Formula, Space group, Case, Functional, Remark, Result
amorphous In-Ga-Zn oxide (In:Ga:Zn = 10:1:1), -, "O atom (bonded to 3 In and 1 Ga; to 2 In and 1 Ga without the defect; 2.65 Å from the defect) at two interstitial H from a split H2 (charge 0; as one H on metal and a hydroxyl; the metals nearest to either H are In at 1.9 Å, In at 2.0 Å, In at 2.5 Å, In at 2.6 Å and In at 2.7 Å)", r2SCAN, not checked against measurements; a learned potential made the glass; with the core hole its sign may differ, "initial-state O 1s core-level shift (CLS) from the mean O binding energy in the defect-free film -0.07 eV; initial-state contribution to the O 1s binding energy shift, referenced to the same atom with no defect present -0.09 eV"
alpha-Al2O3, R-3c, "Ru on Al's site, charge +2, spin 3/2, about C3 symmetry, nucleus: Al with 6 O at 1.80 to 2.08 Å, 2.74 Å from the atom with the most spin", PBEsol on HSE06 geometries, -, ²⁷Al CQ 8.38 MHz; local spin population from Voronoi analysis 0.005 electrons